DFT results

| Crystal | Symmetry | Case | Method | Remark | Result |
|---|---|---|---|---|---|
| PdCu3 | - | (100) slab, thickness ≈ 7 Å, Cd substituted for the outermost Cu | LDA | - | near-Fermi-level density of states (DOS, window half-width ≈ 0.2 eV) 0.421 states/eV per atom |
| LiTiTe2 | P-3m1 | - | PBEsol | - | near-Fermi-level density of states (DOS, window half-width ≈ 0.2 eV) 0.573 states/eV per atom; average band velocity magnitude at E_F 3.105 10⁵ m/s; spin polarization near the Fermi level 17.10 %; largest local spin magnetic moment μ_spin 0.443 μ_B |
| TaAs2(110) | I4/mmm | thickness t = 9.6 Å | HSE06 | - | near-Fermi-level density of states (DOS, window half-width ≈ 0.2 eV) 0.260 states/eV per atom |
| NbRhNi2(001) | Pmmn | thickness t = 9.2 Å | SOGGA | - | near-Fermi-level density of states (DOS, window half-width ≈ 0.2 eV) 0.814 states/eV per atom |
| Hf2Co4Ga3 | C2/m | - | WC | - | near-Fermi-level density of states (DOS, window half-width ≈ 0.2 eV) 0.633 states/eV per atom; spin polarization near the Fermi level 19.14 %; largest local spin magnetic moment μ_spin 0.576 μ_B |
| HfPd4In3(100) | I4/mmm | thickness t = 9.3 Å | r2SCAN | - | near-Fermi-level density of states (DOS, window half-width ≈ 0.2 eV) 0.432 states/eV per atom |
| Pd3AuIn | Cmcm | (100) surface, 9.2 Å film | PBEsol | - | near-Fermi-level density of states (DOS, window half-width ≈ 0.2 eV) 0.598 states/eV per atom |
| TaNi2Al | - | (110) slab, thickness ≈ 13 Å, Co substituted for the outermost Ni | PBEsol | - | near-Fermi-level density of states (DOS, window half-width ≈ 0.2 eV) 0.721 states/eV per atom |
| Pd2NiTe6(010) | C2/m | thickness t = 8.0 Å | r2SCAN | - | near-Fermi-level density of states (DOS, window half-width ≈ 0.2 eV) 0.449 states/eV per atom |
| Rh4Ni5 | I4/mmm | - | r²SCAN+rVV10 | - | near-Fermi-level density of states (DOS, window half-width ≈ 0.2 eV) 0.935 states/eV per atom; spin polarization near the Fermi level -28.01 %; largest local spin magnetic moment μ_spin 0.914 μ_B |
| Ca | - | (0001) slab, around 13 Å in thickness | EV93 | - | near-Fermi-level density of states (DOS, window half-width ≈ 0.2 eV) 1.388 states/eV per atom |
| Mg2RuIn | P63/mmc | (0001) surface, 12.5 Å film | rev-vdW-DF2 | - | near-Fermi-level density of states (DOS, window half-width ≈ 0.2 eV) 0.703 states/eV per atom |
| Y2ZrN3(10-10) | P-3m1 | thickness t = 8.7 Å | vdW-DF3-opt2 | - | near-Fermi-level density of states (DOS, window half-width ≈ 0.2 eV) 0.353 states/eV per atom |
| BaMgAl2Si | Imm2 | (100) surface, 9.0 Å film | HSE06 | - | near-Fermi-level density of states (DOS, window half-width ≈ 0.2 eV) 0.241 states/eV per atom |
| Pt2NiAgAl6 | P3m1 | (11-20) surface, 4.2 Å film | HSE06 | doubtful | near-Fermi-level density of states (DOS, window half-width ≈ 0.2 eV) 0.316 states/eV per atom |
| Zr2AgAl(100) | I4/mmm | thickness t = 8.6 Å | mBEEF | - | near-Fermi-level density of states (DOS, window half-width ≈ 0.2 eV) 0.999 states/eV per atom |
| LaAuZn2In(100) | I-4m2 | thickness t = 4.4 Å | HSE06 | doubtful | near-Fermi-level density of states (DOS, window half-width ≈ 0.2 eV) 0.482 states/eV per atom |
| AgIn5 | P4/mmm | - | r2SCAN | - | near-Fermi-level density of states (DOS, window half-width ≈ 0.2 eV) 0.376 states/eV per atom |
| V3Rh2Pt | P4/mmm | (110) surface, 5.7 Å film | PBEsol | - | near-Fermi-level density of states (DOS, window half-width ≈ 0.2 eV) 1.223 states/eV per atom |
| SbNbSe4 | C2/m | sheet, 2 layers | rev-vdW-DF2 | doubtful: the cells may differ in a second way, such as a distortion that only some of them made, so their differences needn't come from the stated change | near-Fermi-level density of states (DOS, window half-width ≈ 0.2 eV) 0.185 states/eV per atom |
| V4C2PS(11-20) | P-6m2 | thickness t = 7.6 Å | rMS-RPBEl | - | near-Fermi-level density of states (DOS, window half-width ≈ 0.2 eV) 0.716 states/eV per atom |
| TaNbC(11-20) | P3m1 | thickness t = 6.2 Å | LDA | - | near-Fermi-level density of states (DOS, window half-width ≈ 0.2 eV) 0.925 states/eV per atom |
| Co2CuSn4(0001) | R-3m | thickness t = 8.7 Å | r2SCAN | - | near-Fermi-level density of states (DOS, window half-width ≈ 0.2 eV) 0.546 states/eV per atom |
| BaAg2Ge2(100) | I4/mmm | thickness t = 6.8 Å | PBEsol | - | near-Fermi-level density of states (DOS, window half-width ≈ 0.2 eV) 0.508 states/eV per atom |
| Mg2LaZn2(100) | I4/mmm | thickness t = 4.3 Å | HSE12 | - | near-Fermi-level density of states (DOS, window half-width ≈ 0.2 eV) 0.722 states/eV per atom |
| Mg3Ir2Ag | - | (110) film, about 11 Å thick (on the ordered crystal's own axes), with Au for the outermost Ag | WC | - | near-Fermi-level density of states (DOS, window half-width ≈ 0.2 eV) 0.471 states/eV per atom |
| Pd3AgTe(010) | P21/m | thickness t = 4.7 Å | r²SCAN+SOC | - | near-Fermi-level density of states (DOS, window half-width ≈ 0.2 eV) 0.575 states/eV per atom |
| MgLaY(100) | I4mm | thickness t = 7.5 Å | PBEsol | - | near-Fermi-level density of states (DOS, window half-width ≈ 0.2 eV) 1.387 states/eV per atom |
| Ru5PdGa6(001) | Immm | thickness t = 19.1 Å | r²SCAN+rVV10+SOC | - | near-Fermi-level density of states (DOS, window half-width ≈ 0.2 eV) 0.671 states/eV per atom |
| LaZn3Al(100) | I4mm | thickness t = 4.3 Å | r2SCAN | - | near-Fermi-level density of states (DOS, window half-width ≈ 0.2 eV) 0.876 states/eV per atom |
| SrMg2Zn2In2 | R-3m | (11-20) surface, 9.2 Å film | PBEsol | - | near-Fermi-level density of states (DOS, window half-width ≈ 0.2 eV) 0.492 states/eV per atom |
| SrAu5Zn | - | (100) film, about 11 Å thick, with Pd for the outermost Au | r2SCAN | doubtful | near-Fermi-level density of states (DOS, window half-width ≈ 0.2 eV) 0.367 states/eV per atom |